DFT results

HCHO/fluorinated m-HfO2(-111) (18.3 F nm⁻²), associative (non-dissociative) adsorption at 0.76 nm⁻²; ωB97M-V//r²SCAN+rVV10 (remark: not checked against measurements; the surface is metastable, as it has a lower form; a bond of the surface opens); adsorption energy (negative if bound): -1.00 eV
SiPh(OMe)3 adsorbed on amorphous SiO2 with 4.1 Si-CH3 per nm², associative (non-dissociative) adsorption at 0.69 nm⁻²; rev-vdW-DF2//r²SCAN+rVV10 (remark: not checked against measurements; one small patch, and a learned potential made the glass); adsorption energy (negative if bound): -0.78 eV